Relaxed structures from a DFT study of interstitial Be at the threading mixed (a+c) dislocation in AlN (P63mc)

They can include metastable forms and reference structures, such as a clean host or a free molecule. Learned potentials proposed many of the starting structures, and made any amorphous part.

The host after the guest has left (336 Al and 336 N atoms), relaxed in r2SCAN:
672
Lattice="18.421 -18.8895 1.8583 18.7425 18.8895 -2.6399 0 0 9.9566" pbc="T T T"
N 13.549 11.786 -1.685
N 16.751 11.716 -1.479
N 22.903 11.652 -1.543
Al 27.484 7.233 -1.398
N 19.85 11.695 -1.422
Al 25.937 9.85 -1.265
N 21.598 14.377 -1.271
Al 13.515 9.893 -1.188
N 18.562 14.425 -1.234
N 15.564 14.458 -1.243
Al 24.435 7.204 -1.079
Al 26.068 4.571 -1.039
Al 15.117 7.191 -1.019
Al 22.878 9.871 -0.999
Al 24.467 12.519 -1.015
N 20.43 17.109 -0.952
Al 18.265 7.21 -0.893
Al 21.369 7.201 -0.915
Al 16.676 9.912 -0.944
Al 19.795 9.897 -0.891
Al 15.248 12.665 -0.894
N 17.365 17.181 -0.91
Al 27.886 2.022 -0.764
Al 16.832 4.512 -0.813
Al 19.955 4.518 -0.781
Al 23.033 4.518 -0.85
Al 18.333 12.615 -0.784
Al 21.421 12.574 -0.816
Al 24.835 1.848 -0.689
Al 34.523 1.026 -0.582
Al 31.396 1.262 -0.613
Al 18.671 1.82 -0.595
Al 21.756 1.821 -0.62
Al 20.124 15.294 -0.554
Al 29.596 -0.531 -0.52
Al 17.097 15.356 -0.525
Al 26.651 -0.817 -0.441
N 31.907 4.713 -0.255
Al 18.945 18.025 -0.237
Al 9.444 0.449 -0.077
Al 33.421 3.715 -0.054
N 7.092 4.401 -0.028
Al 28.546 -3.492 0.104
Al 6.561 0.776 0.056
Al 3.509 0.87 0.074
Al 13.172 -3.687 0.23
N 28.964 4.659 0.345
N 8.816 7.063 0.266
N 30.236 -4.479 0.414
Al 5.428 3.529 0.386
N 10.363 9.816 0.372
N 10.368 4.255 0.454
N 27.435 7.25 0.484
N 8.723 -4.675 0.635
Al 8.617 3.418 0.588
N 11.957 7.089 0.622
N 25.896 9.878 0.62
Al 11.762 -6.381 0.71
Al 30.302 -6.342 0.664
Al 30.554 3.933 0.728
Al 7.177 6.182 0.681
N 13.534 9.862 0.718
N 7.174 -7.284 0.795
N 26.056 4.551 0.843
N 24.413 7.206 0.808
N 13.674 4.401 0.945
Al 29.013 6.407 0.914
N 15.131 7.17 0.895
N 22.852 9.887 0.894
N 24.416 12.559 0.873
Al 10.251 -9.028 0.982
Al 10.274 -3.885 1.002
N 32.748 -1.478 1.03
N 23.04 4.507 1.043
Al 10.352 6.098 1.014
N 18.27 7.203 1.011
N 21.364 7.2 0.981
N 16.669 9.913 0.966
N 19.781 9.907 1.009
N 15.195 12.627 0.979
Al 32.546 -3.32 1.087
N 27.937 1.949 1.119
N 16.852 4.489 1.095
N 19.97 4.504 1.119
Al 27.468 9.004 1.051
N 18.298 12.631 1.123
N 21.382 12.601 1.081
Al 8.744 -6.423 1.206
N 5.839 -4.581 1.171
N 24.854 1.825 1.207
Al 11.925 8.93 1.156
N 29.583 -0.585 1.349
N 34.541 1.063 1.32
N 31.442 1.341 1.284
N 12.499 1.606 1.316
N 15.599 1.76 1.299
N 18.691 1.8 1.307
N 21.776 1.802 1.279
Al 25.982 6.341 1.315
Al 13.662 11.656 1.281
N 20.045 15.331 1.344
N 16.956 15.396 1.339
N 26.632 -0.828 1.448
Al 27.636 3.747 1.41
Al 13.556 6.242 1.396
Al 24.408 8.981 1.375
N 7.806 -1.974 1.498
N 20.5 -0.905 1.507
N 23.574 -0.898 1.482
Al 12.157 3.43 1.525
Al 22.927 6.306 1.542
Al 15.099 8.985 1.451
Al 22.913 11.652 1.547
N 4.75 -1.835 1.613
N 11.317 -1.335 1.625
N 14.343 -0.998 1.624
N 17.422 -0.918 1.551
Al 24.613 3.635 1.634
Al 16.72 6.304 1.586
Al 19.841 6.31 1.628
Al 18.23 9.01 1.582
Al 21.333 8.991 1.555
Al 16.722 11.727 1.63
N 22.327 -14.39 1.71
N 19.216 -14.332 1.741
Al 7.394 -3.754 1.733
N 19.214 -3.611 1.731
N 22.292 -3.615 1.692
N 25.383 -3.593 1.713
Al 34.332 -0.76 1.719
Al 15.318 3.577 1.702
Al 21.545 3.613 1.74
Al 19.836 11.696 1.661
Al 15.258 14.483 1.75
N 18.884 18.069 1.657
N 20.912 -6.317 1.849
Al 31.351 -0.551 1.848
N 9.416 0.485 1.784
Al 26.46 1.009 1.849
Al 18.447 3.612 1.762
N 33.395 3.776 1.814
Al 21.557 14.362 1.817
N 16.16 -14.263 1.912
N 20.927 -11.688 1.867
N 24.069 -11.748 1.91
N 19.418 -8.993 1.949
N 22.531 -9.026 1.909
N 17.827 -6.307 1.949
N 24.02 -6.327 1.864
N 16.158 -3.634 1.852
N 6.572 0.819 1.946
Al 23.357 0.923 1.914
Al 29.599 1.381 1.909
Al 18.458 14.416 1.869
Al 18.86 -17.963 1.976
N 17.833 -11.643 1.98
N 25.668 -9.051 2.011
N 27.139 -6.3 1.991
Al 4.418 -3.643 1.991
N 28.48 -3.447 2.005
Al 14.122 0.83 1.998
N 3.531 0.902 1.972
Al 17.187 0.897 1.975
Al 20.268 0.909 1.954
N 16.337 -8.977 2.131
N 13.145 -3.762 2.096
Al 22.069 -1.796 2.149
Al 25.155 -1.756 2.139
Al 28.237 -1.578 2.143
Al 33.057 1.992 2.069
Al 20.383 17.083 2.124
Al 20.735 -15.296 2.225
N 14.769 -6.343 2.181
Al 18.995 -1.801 2.188
Al 11.173 0.516 2.169
Al 17.31 17.141 2.174
Al 17.673 -15.246 2.324
N 14.773 -11.597 2.26
Al 20.772 -4.508 2.348
Al 23.855 -4.501 2.344
Al 15.933 -1.826 2.27
Al 9.489 -1.494 2.332
Al 6.358 -1.019 2.283
N 5.457 3.571 2.294
Al 22.462 -12.626 2.417
Al 17.717 -4.508 2.438
Al 26.946 -4.451 2.43
Al 12.892 -1.974 2.389
Al 3.268 -0.92 2.35
Al 19.368 -12.581 2.458
Al 24.075 -9.95 2.526
Al 20.965 -9.91 2.499
N 13.262 -8.975 2.455
Al 19.381 -7.204 2.509
Al 22.465 -7.222 2.462
Al 25.568 -7.226 2.541
N 8.643 3.439 2.485
N 30.417 3.686 2.488
Al 17.889 -9.882 2.619
N 11.71 -6.347 2.588
N 30.34 -6.349 2.575
Al 14.707 -4.556 2.647
Al 30.328 -4.263 2.646
Al 8.199 1.591 2.647
N 7.209 6.212 2.59
Al 16.315 -12.534 2.658
N 11.724 -11.598 2.686
Al 27.2 -10.01 2.708
Al 28.607 -7.279 2.733
Al 16.332 -7.205 2.688
Al 5.12 1.74 2.661
Al 2.044 1.804 2.678
N 10.146 -3.661 2.772
Al 31.961 4.584 2.84
N 28.962 6.337 2.795
Al 14.836 -9.853 2.889
N 10.201 -9 2.864
N 32.109 -3.561 2.888
N 10.408 6.115 2.937
N 27.423 8.967 2.934
Al 13.289 -7.214 3.012
Al 7.095 4.364 3.039
Al 13.305 -12.462 3.069
N 8.688 -6.366 3.085
Al 11.701 -4.561 3.103
N 11.944 8.955 3.075
N 25.928 6.306 3.2
N 13.457 11.79 3.187
Al 11.783 -9.857 3.276
N 27.537 3.668 3.275
N 13.576 6.241 3.305
Al 8.788 7.06 3.335
N 24.369 8.962 3.264
N 12.135 3.447 3.415
N 22.886 6.281 3.436
N 15.072 9.025 3.362
N 22.894 11.656 3.437
Al 10.259 -7.255 3.455
N 24.548 3.595 3.526
Al 10.402 4.281 3.539
Al 29.128 4.585 3.494
N 16.704 6.303 3.491
N 19.812 6.295 3.528
N 18.216 9.012 3.485
N 21.31 8.985 3.451
Al 10.327 9.863 3.473
N 16.693 11.736 3.535
N 7.29 -3.666 3.599
N 34.236 -0.762 3.6
N 15.294 3.562 3.608
N 21.497 3.582 3.639
Al 27.493 7.218 3.582
N 19.828 11.706 3.56
N 15.447 14.498 3.585
N 31.304 -0.597 3.719
N 18.411 3.59 3.665
Al 11.936 7.114 3.681
Al 25.938 9.845 3.714
N 21.578 14.382 3.71
Al 8.838 -4.631 3.755
N 23.306 0.885 3.815
N 26.399 0.963 3.752
N 29.517 1.276 3.782
Al 13.471 9.967 3.786
N 18.509 14.447 3.763
N 18.88 -17.932 3.877
Al 7.219 -7.263 3.894
N 4.341 -3.595 3.881
N 14.096 0.797 3.892
N 17.151 0.865 3.874
N 20.224 0.875 3.855
N 33.029 2.031 3.944
Al 26.074 4.573 3.937
Al 24.436 7.204 3.9
N 25.114 -1.794 4.045
N 28.179 -1.612 4.026
N 11.154 0.548 4.044
Al 13.647 4.449 4.005
Al 15.103 7.205 3.959
Al 16.65 9.929 4.032
Al 22.874 9.872 3.98
Al 24.463 12.518 3.964
Al 15.146 12.778 4.041
N 20.417 17.116 4.023
N 20.754 -15.265 4.127
N 18.953 -1.835 4.086
N 22.027 -1.831 4.051
Al 23.033 4.522 4.129
Al 18.258 7.217 4.084
Al 21.365 7.205 4.063
Al 19.783 9.905 4.086
N 17.341 17.201 4.07
N 17.678 -15.214 4.217
N 20.734 -4.534 4.247
N 15.891 -1.866 4.166
N 9.429 -1.38 4.231
N 6.299 -0.96 4.185
N 3.21 -0.871 4.248
Al 27.891 2.014 4.198
Al 16.828 4.516 4.165
Al 19.953 4.521 4.197
Al 18.296 12.633 4.191
Al 21.408 12.578 4.162
N 22.477 -12.6 4.319
Al 5.842 -4.6 4.271
N 17.671 -4.539 4.331
N 23.817 -4.528 4.25
N 26.87 -4.491 4.314
N 12.873 -2.029 4.267
Al 32.666 -1.66 4.279
Al 31.398 1.229 4.316
Al 24.826 1.86 4.287
N 19.367 -12.56 4.354
N 20.959 -9.901 4.398
N 24.088 -9.94 4.432
N 19.354 -7.215 4.405
N 22.454 -7.231 4.364
Al 34.494 0.982 4.402
Al 12.499 1.673 4.387
Al 15.582 1.792 4.374
Al 18.667 1.822 4.383
Al 21.75 1.824 4.358
Al 20.091 15.302 4.417
Al 16.932 15.362 4.371
N 16.295 -12.514 4.544
N 17.865 -9.876 4.511
N 25.58 -7.233 4.453
Al 30.229 -6.298 4.544
N 14.643 -4.594 4.531
Al 29.576 -0.508 4.46
N 8.149 1.664 4.538
Al 17.394 -17.024 4.617
N 27.234 -9.994 4.625
N 28.638 -7.26 4.628
N 16.286 -7.222 4.577
N 29.905 -4.463 4.59
Al 7.746 -2.047 4.599
Al 17.403 -0.893 4.63
Al 20.474 -0.884 4.586
Al 23.542 -0.869 4.56
Al 26.589 -0.762 4.553
N 5.081 1.792 4.559
N 1.998 1.85 4.576
Al 28.322 -3.388 4.663
Al 4.709 -1.866 4.692
Al 11.285 -1.218 4.722
Al 14.327 -0.956 4.701
N 31.857 4.64 4.704
Al 18.927 18.025 4.738
Al 19.249 -14.37 4.826
Al 22.344 -14.422 4.787
N 14.792 -9.87 4.775
Al 19.194 -3.595 4.813
Al 22.254 -3.595 4.773
Al 25.313 -3.558 4.805
N 13.248 -12.513 4.944
Al 20.937 -11.705 4.947
N 13.23 -7.246 4.896
Al 20.896 -6.308 4.928
Al 23.988 -6.311 4.939
Al 16.153 -3.61 4.939
Al 9.442 0.451 4.902
Al 33.413 3.694 4.913
Al 16.214 -14.313 5.005
Al 24.06 -11.762 4.982
Al 19.423 -8.995 5.031
Al 22.519 -9.027 4.984
Al 17.827 -6.299 5.034
N 11.615 -4.644 4.97
Al 6.559 0.778 5.035
N 7.098 4.413 4.954
Al 17.862 -11.664 5.067
Al 25.639 -9.049 5.077
Al 27.089 -6.259 5.066
Al 3.504 0.87 5.053
N 11.735 -9.891 5.158
Al 16.358 -8.985 5.223
Al 13.169 -3.688 5.209
N 10.201 -7.291 5.334
Al 14.786 -6.328 5.277
N 8.833 7.103 5.252
Al 14.818 -11.639 5.363
Al 5.43 3.534 5.365
N 10.371 4.271 5.436
N 29.049 4.563 5.358
N 10.408 9.963 5.392
N 27.455 7.218 5.459
Al 13.303 -8.996 5.551
N 8.719 -4.678 5.614
Al 8.62 3.427 5.569
N 11.961 7.13 5.599
N 25.904 9.866 5.597
Al 11.761 -6.384 5.689
Al 7.188 6.201 5.66
N 13.51 10 5.717
Al 11.787 -11.64 5.788
N 7.171 -7.286 5.775
Al 30.618 3.69 5.808
N 26.064 4.544 5.817
N 24.42 7.201 5.787
N 13.672 4.415 5.922
Al 29.038 6.344 5.879
N 15.118 7.201 5.87
N 16.664 9.933 5.939
N 22.855 9.884 5.872
N 24.421 12.554 5.85
Al 10.254 -9.034 5.964
Al 10.271 -3.89 5.981
N 23.043 4.505 6.021
Al 10.36 6.121 5.991
N 18.266 7.211 5.987
N 21.365 7.2 5.959
Al 27.478 8.981 6.024
N 19.781 9.908 5.986
N 15.171 12.741 5.996
N 32.718 -1.417 6.091
N 27.922 1.924 6.088
N 16.848 4.498 6.072
N 19.969 4.506 6.097
Al 11.939 8.983 6.13
N 18.303 12.639 6.098
N 21.385 12.6 6.059
Al 8.742 -6.426 6.186
N 5.831 -4.581 6.151
N 31.312 1.602 6.167
N 24.851 1.822 6.188
N 29.574 -0.549 6.339
N 34.51 1.107 6.301
N 12.499 1.611 6.294
N 15.598 1.764 6.277
N 18.689 1.802 6.285
N 21.774 1.803 6.258
Al 25.991 6.333 6.293
N 20.075 15.34 6.316
N 17.019 15.418 6.303
Al 29.916 -4.422 6.386
N 26.626 -0.826 6.447
Al 27.641 3.724 6.373
Al 13.554 6.259 6.373
Al 15.091 9.027 6.415
Al 24.412 8.977 6.352
Al 13.601 11.798 6.35
N 17.338 -16.989 6.511
N 7.803 -1.974 6.477
N 17.422 -0.917 6.53
N 20.499 -0.905 6.486
N 23.571 -0.897 6.46
Al 12.159 3.437 6.502
Al 22.93 6.304 6.519
Al 21.334 8.991 6.532
Al 22.917 11.649 6.524
N 28.423 -3.416 6.626
N 4.745 -1.834 6.591
N 11.318 -1.334 6.604
N 14.343 -0.996 6.603
Al 24.617 3.634 6.614
Al 16.715 6.316 6.561
Al 19.839 6.313 6.605
Al 18.227 9.016 6.557
Al 16.722 11.74 6.574
Al 19.839 11.694 6.635
N 18.913 18.078 6.637
N 22.326 -14.388 6.69
N 19.21 -14.337 6.72
Al 7.389 -3.755 6.711
N 19.215 -3.613 6.711
N 22.295 -3.615 6.675
N 25.391 -3.586 6.715
Al 34.3 -0.739 6.681
Al 15.317 3.583 6.679
Al 18.446 3.616 6.739
Al 21.545 3.613 6.719
N 20.927 -11.689 6.846
N 20.918 -6.318 6.829
N 24.04 -6.322 6.846
N 16.157 -3.635 6.831
Al 31.332 -0.576 6.817
N 9.416 0.485 6.763
Al 26.451 1.006 6.846
N 33.377 3.814 6.793
Al 18.51 14.422 6.815
Al 21.574 14.361 6.791
Al 15.473 14.535 6.794
N 16.153 -14.273 6.889
N 24.075 -11.739 6.89
N 19.418 -8.995 6.927
N 22.536 -9.024 6.887
N 17.827 -6.311 6.928
N 6.57 0.819 6.924
N 3.526 0.903 6.95
Al 20.267 0.91 6.933
Al 23.354 0.923 6.894
Al 29.54 1.332 6.905
Al 18.849 -17.971 6.958
N 17.829 -11.648 6.958
N 25.682 -9.029 6.988
N 27.211 -6.241 6.99
Al 4.407 -3.643 6.968
Al 14.122 0.832 6.975
Al 17.186 0.899 6.953
N 16.332 -8.985 7.111
N 13.145 -3.763 7.074
Al 22.069 -1.796 7.131
Al 25.151 -1.751 7.127
Al 28.252 -1.61 7.087
Al 11.174 0.518 7.147
Al 33.018 2.034 7.05
Al 20.402 17.085 7.102
Al 17.349 17.164 7.143
Al 20.732 -15.297 7.204
N 14.76 -11.62 7.245
N 14.768 -6.346 7.16
Al 15.933 -1.826 7.249
Al 18.995 -1.801 7.167
Al 17.664 -15.258 7.3
Al 20.775 -4.509 7.328
Al 23.867 -4.501 7.33
Al 9.489 -1.494 7.309
Al 6.356 -1.019 7.261
Al 3.261 -0.92 7.326
N 5.456 3.571 7.271
Al 19.367 -12.584 7.436
Al 22.466 -12.622 7.395
N 13.259 -8.983 7.433
Al 22.479 -7.219 7.439
Al 17.718 -4.51 7.417
Al 27.002 -4.394 7.42
Al 12.893 -1.974 7.367
Al 20.968 -9.909 7.477
Al 24.088 -9.938 7.504
Al 19.385 -7.205 7.487
Al 25.62 -7.202 7.514
N 8.645 3.439 7.464
Al 16.312 -12.543 7.639
Al 17.888 -9.885 7.597
N 11.711 -6.351 7.567
N 30.429 -5.786 7.583
Al 14.707 -4.558 7.625
Al 8.198 1.591 7.624
Al 5.117 1.74 7.638
N 30.423 3.752 7.597
N 7.213 6.215 7.566
N 11.725 -11.617 7.663
Al 27.232 -9.946 7.682
Al 16.331 -7.21 7.666
N 10.149 -3.664 7.749
Al 2.038 1.806 7.655
N 10.205 -9.01 7.843
Al 28.795 -7.068 7.796
Al 31.96 4.647 7.839
N 28.947 6.368 7.759
Al 14.829 -9.868 7.866
N 10.414 6.116 7.913
N 27.42 8.975 7.908
Al 13.285 -12.523 8.034
Al 13.288 -7.22 7.991
Al 7.093 4.364 8.015
N 11.977 8.942 8.044
N 8.691 -6.371 8.063
Al 11.702 -4.564 8.081
N 27.519 3.656 8.241
N 25.928 6.303 8.181
N 24.372 8.961 8.241
Al 11.785 -9.875 8.256
N 13.585 6.237 8.283
Al 8.79 7.058 8.306
N 15.11 9.007 8.321
Al 10.261 -7.263 8.433
N 12.137 3.448 8.392
Al 29.071 4.634 8.447
N 22.888 6.277 8.414
N 21.317 8.98 8.428
Al 10.351 9.832 8.424
N 24.548 3.587 8.506
Al 10.401 4.277 8.513
N 16.714 6.296 8.465
N 19.817 6.291 8.505
N 18.231 9.002 8.46
N 7.296 -3.669 8.575
N 34.322 -0.683 8.572
N 15.297 3.56 8.586
N 18.414 3.588 8.643
N 21.499 3.578 8.617
Al 8.842 -4.635 8.731
N 31.326 -0.497 8.665
N 26.419 0.938 8.745
Al 11.943 7.1 8.661
Al 31.05 -4.459 8.795
N 32.366 -3.31 8.797
N 20.228 0.874 8.834
N 23.313 0.878 8.794
N 29.507 1.278 8.79
N 18.868 -17.928 8.858
Al 7.224 -7.272 8.87
N 4.353 -3.597 8.858
N 14.097 0.797 8.87
N 17.154 0.864 8.852
N 33.025 2.062 8.939
N 22.043 -1.832 9.031
N 25.142 -1.804 9.026
N 28.271 -1.757 9.008
N 11.155 0.549 9.021
Al 13.65 4.445 8.984
N 20.752 -15.264 9.105
N 15.895 -1.865 9.144
N 18.96 -1.835 9.065
Al 32.742 -1.505 9.102
N 17.673 -15.204 9.193
Al 5.85 -4.604 9.247
N 20.753 -4.533 9.226
N 23.87 -4.529 9.232
N 12.876 -2.028 9.245
N 9.433 -1.382 9.209
N 6.305 -0.962 9.162
N 3.222 -0.87 9.226
N 19.369 -12.556 9.331
N 22.479 -12.597 9.297
N 22.471 -7.226 9.342
N 17.678 -4.536 9.309
N 27.066 -4.463 9.348
N 20.964 -9.898 9.376
N 24.098 -9.933 9.41
N 19.361 -7.212 9.382
N 25.626 -7.222 9.423
Al 12.5 1.673 9.366
Al 15.584 1.791 9.352
N 16.299 -12.505 9.524
N 17.87 -9.872 9.488
N 14.646 -4.592 9.508
Al 23.563 -0.875 9.541
N 8.15 1.66 9.515
N 5.084 1.79 9.536
Al 17.382 -17.012 9.591
N 27.248 -9.983 9.59
N 16.29 -7.217 9.554
Al 7.751 -2.05 9.576
Al 17.408 -0.894 9.608
Al 20.483 -0.886 9.564
N 2.007 1.853 9.553
N 14.796 -9.856 9.75
N 28.809 -7.198 9.717
Al 22.282 -3.597 9.749
Al 4.718 -1.868 9.669
Al 11.287 -1.217 9.699
Al 14.33 -0.955 9.679
Al 19.247 -14.367 9.803
Al 22.343 -14.421 9.764
Al 19.204 -3.595 9.79
Al 25.39 -3.564 9.775
N 13.249 -12.48 9.913
Al 20.939 -11.702 9.924
N 13.232 -7.241 9.874
Al 20.906 -6.307 9.906
Al 24.012 -6.313 9.914
N 11.617 -4.641 9.948
Al 16.158 -3.609 9.916
Al 16.21 -14.302 9.983
Al 24.062 -11.76 9.958
Al 17.866 -11.659 10.046
Al 19.428 -8.993 10.009
Al 22.524 -9.025 9.962
Al 17.832 -6.297 10.011
N 11.735 -9.88 10.137
Al 25.651 -9.047 10.055
Al 27.146 -6.274 10.051
Al 16.362 -8.978 10.198
Al 14.821 -11.622 10.331
N 10.202 -7.287 10.312
Al 14.789 -6.325 10.254
Al 13.304 -8.99 10.528
Al 11.779 -11.627 10.76
N 17.357 -16.965 11.489
